First-principles data

We ran PBEsol on ZnScInO₄ (No. 160) (-3% uniaxial strain parallel to [11̄00]) and found that its a-axis length is 3.339 angstrom, its length of lattice vector c is 26.56 angstrom, its ρ_calc is 5.486 g/cm3, its average distance from each atom to its closest neighbor is 2.018 angstrom, its minimum first-shell distance around Zn is 1.970 angstrom and its maximum first-shell bond length around zinc is 2.033 angstrom.